Computed values

α-cristobalite SiO2(101) with 4.9 single silanols per nm², reaction O-SiHCl2* + H2O2 → O-SiHCl(OOH)* + HCl (co-reactant's ligand exchange; following O-H* + SiHCl3 → O-SiHCl2* + HCl; the grafted Si is bonded to one O of the surface), 1.63 nm² cell | RPBE//r²SCAN+rVV10 (remark: not checked against measurements) | adsorption energy before reaction (negative if bound) -0.15 eV | reaction energy (from the separated reactants to the separated products) 0.16 eV | reaction energy (from the separated reactants to the separated products, at the best site found) -0.06 eV | reaction energy (from the separated reactants to the adsorbed products, before desorption) 0.15 eV | desorption energy of the gaseous product 0.01 eV